Task: estimate the r²SCAN+rVV10 result for substitutional As on the N site at the 180° domain wall lying in the (213̄0) plane of wurtzite GaN (IDB* wall with one kink per 2.5 unit cells, moving by kink propagation, q = 0, wall area per defect 87 Å²).
Answer: shortest bond distance around As at the energetically preferred domain-wall site 2.25 Å, net Bader charge of As at its preferred position at the wall -1.03 e, min. As bond length (preferred domain) 2.25 Å and AIM charge of As (Bader partitioning) in the domain of lowest energy -1.03 e

Task: estimate the r²SCAN+rVV10 result for substitutional As on the N site at the 180° domain wall lying in the (101̄0) plane of wurtzite AlN (IDB* zigzag wall, q = 0, 93 Å² of wall per defect).
Answer: shortest bond distance around As at the energetically preferred domain-wall site 2.22 Å, net Bader charge of As at its preferred position at the wall -2.31 e, min. As bond length (preferred domain) 2.22 Å and AIM charge of As (Bader partitioning) in the domain of lowest energy -2.31 e